- Zn2HfSiO6 (space group R3): HSE06@PBE calculated lowest direct bandgap 5.397 eV
- Sb4 Si2 Sr3 (space group C2/c): SevenNet-l3i5 (machine-learned potential) volume per atom 32.7 Å³ per atom
- Ag2 Cu1 Sn1 (space group Pmm2): PBE lattice constant a 4.718 Å, lattice parameter b 5.987 Å, unit-cell parameter c 5.074 Å, density ρ 9.222 g/cm³, average nearest-neighbor distance 2.876 Å, shortest Cu–neighbor distance in the first coordination shell 2.883 Å
- KNaFe4As4 (space group Cmmm), no spin: LDA electronic DOS in a window of about ±0.2 eV centered on the Fermi energy 1.067 states/eV per atom